Calculated properties

## La8Mg2Zn (C2/m)
r²SCAN results
number of electrons in occupied 5d states per La atom: 2.5
occupied La 5d band center relative to the Fermi level: -0.93 eV
number of electrons in occupied 4f states per La atom: 0.1
occupied La 4f band center relative to the Fermi level: -0.59 eV
number of electrons in occupied 3d states per Zn atom: 10
occupied Zn 3d band center relative to the Fermi level: -6.92 eV

## AgIn8Ga2 (Immm)
r²SCAN results
volume: 24.3 A^3/atom

## Ca3YAu4 (Im-3m)
r²SCAN results
remark: metallic, and in good metals electrons carry most of the heat
K/G: 2.70
speed of longitudinal sound waves: 3.34 km/s
transverse elastic wave velocity v_t: 1.66 km/s
v_m: 1.87 km/s
Θ_D: 195 K
minimal lattice thermal conductivity (k_min): 0.46 W/(m·K)

## Au1 Ge4 Ni2 (R-3m)
r²SCAN results
remark: metallic, and in good metals electrons carry most of the heat
carrier thermal conductivity at 300 K according to the Wiedemann–Franz law: 53 W/(m·K)
K/G: 3.11
speed of longitudinal sound waves: 4.38 km/s
transverse elastic wave velocity v_t: 2.08 km/s
v_m: 2.34 km/s
Θ_D: 277 K
minimal lattice thermal conductivity (k_min): 0.75 W/(m·K)

## In1 Li2 Mg1 (Fm-3m)
r²SCAN results
distance between the nearest lithium and indium atoms: 2.89 Å
distance between the nearest lithium and magnesium atoms: 2.89 Å

## Ca3SiAs4 (Pnma)
r²SCAN results
volume: 24.2 A^3/atom

## Al1 Mg1 Zr1 (P-62m)
r²SCAN results
ε′(633 nm): 3.1
imaginary part of the dielectric constant at a wavelength of 633 nm: 23

## Ce2 Ra1 S3 (P-3m1)
r²SCAN+rVV10 results
N(E_F) with SOC: 0.57 per eV per atom

## Be1 Cs1 O4 V1 (Pnma)
r²SCAN results
energy above the convex hull: 0.0 meV per atom
cohesive energy: 5.62 eV/atom
crystallographic density D_x: 3.85 g/cm3

## As3 C3 Nb2 Ti4 (C2/c)
r²SCAN results
distance between the nearest titanium and carbon atoms: 2.16 Å
distance between the nearest niobium and carbon atoms: 2.19 Å
distance between the nearest titanium and arsenic atoms: 2.59 Å

## Cr3 Li2 O8 W1 (Cc)
r²SCAN+U results
Cr-projected spin moment magnitude from a calculation with spin-orbit coupling: 2.39 Bohr magnetons
W-projected spin moment magnitude from a calculation with spin-orbit coupling: 0.44 Bohr magnetons
total spin mag. moment incl. SO coupling: 3.98 μB per formula unit

## Ag2 Cl9 Pu1 Rb3 (C2/m)
r²SCAN+U results
Pu-projected spin moment magnitude from a calculation with spin-orbit coupling: 4.01 Bohr magnetons
total spin mag. moment incl. SO coupling: 3.87 μB per formula unit

## Al2 Mg1 Y2 (P4/mbm)
r²SCAN results
remark: metallic, and in good metals electrons carry most of the heat
K/G: 1.65
speed of longitudinal sound waves: 5.64 km/s
transverse elastic wave velocity v_t: 3.27 km/s
v_m: 3.63 km/s
Θ_D: 371 K
minimal lattice thermal conductivity (k_min): 0.80 W/(m·K)

## Cs1 I3 O13 V2 (Ima2)
r²SCAN results
energy above the convex hull: 0.0 meV per atom
cohesive energy: 3.95 eV/atom
crystallographic density D_x: 4.61 g/cm3
ΔH_f (incl. SOC): -1.265 eV/atom

## Mn1 Te4 Ti1 (P2/m)
r²SCAN+rVV10 results
⟨q_Bader⟩(Mn): 0.86 e
⟨q_Bader⟩(Ti): 1.50 e
⟨q_Bader⟩(Te): -0.59 e

## At1 Ca1 Cl1 (C2/m)
r²SCAN+rVV10 results
ΔE_f: -2.17 eV/atom

## HgGa2Te3Se (P1)
r²SCAN+rVV10 results
mean atoms-in-molecules (AIM) basin volume for Hg: 28.2 Å3
mean atoms-in-molecules (AIM) basin volume for Ga: 17.3 Å3
mean atoms-in-molecules (AIM) basin volume for Te: 38.8 Å3
mean atoms-in-molecules (AIM) basin volume for Se: 32.9 Å3

## La3NiAl3Ge2 (P-62m)
r²SCAN results
volume: 22.3 A^3/atom

## Y4BSe3 (Cmmm)
r²SCAN results
volume: 23.1 A^3/atom

## Ba1 Ge2 Pt2 (C2/m)
r²SCAN results
Im ε_inter at ħω = 3 eV: 10
Im ε_inter at ħω = 5 eV: 6.2

## Br3 Cs8 I3 O1 (R-3m)
r²SCAN+rVV10 results
mean atoms-in-molecules (AIM) basin volume for Cs: 40.4 Å3
mean atoms-in-molecules (AIM) basin volume for O: 20.9 Å3
mean atoms-in-molecules (AIM) basin volume for I: 61.5 Å3
mean atoms-in-molecules (AIM) basin volume for Br: 48.1 Å3

## KCu2CrCl8 (P-1)
r²SCAN+U+rVV10 shifted to the HSE06 gap results
refractive index n (λ → ∞): 1.85
optical permittivity ε_opt: 3.44
index of refraction n for 589 nm light: 1.92
optical anisotropy Δn in the long-wavelength limit: 0.177
birefringence at 589 nm: 0.229
optical absorption edge at 1 μm⁻¹ (direct transitions only): 2.86 eV

## F3 Y1 (P-3c1)
r²SCAN + spin-orbit coupling results
valence-band spin splitting: 0.00 meV
k-linear spin-splitting coefficient of the valence band: 0.00 eV Å
conduction-band spin splitting: 0.00 meV
spin-splitting strength α in the conduction band: 0.00 eV Å

## Au4Sb2Te3 (C2/m)
r²SCAN+rVV10 results
bandwidth of hyperbolic dispersion: 0.00 eV
mean imaginary part of the interband dielectric function from 800 to 2500 nm: 86

## Ga3 Y2 (Fdd2)
r²SCAN results
ρλ product along the least favorable axis: 36.9 ×10⁻¹⁶ Ω m²

## Al3 Cu1 Ni2 (P4/mmm)
r²SCAN results
volume: 12.1 A^3/atom

## BaSrFe2O6 (P4/mmm)
r²SCAN+U results
magnitude of the Sr quadrupole coupling constant: 2.91 MHz
Sr NQR frequency ν_NQR (highest line): 0.484 MHz
EFG V_zz (Fe): 0.05 ×10²¹ V/m²
η of the EFG at Fe: 0.00

## Au2 Co1 Pd9 (P4/mmm)
r²SCAN results
magnetic moment: 0.37 μB/atom

## V5Ru2 (C2/m)
r²SCAN results
perceptual lightness L*: 82
a* (CIELAB colour): 1
CIELAB b*: -1
C*: 1

## Br4 Pu1 Tl1 (C2/m)
r²SCAN+rVV10 results
ΔE_f: -1.56 eV/atom

## Mn3 V5 (P4/mmm)
r²SCAN results
vanadium 3d density of states at the Fermi energy per eV per vanadium atom: 0.50
manganese 3d density of states at the Fermi energy per eV per manganese atom: 0.29

## NbNiCu (P-6m2)
r²SCAN results
DOS at the Fermi level: 0.76 per eV per atom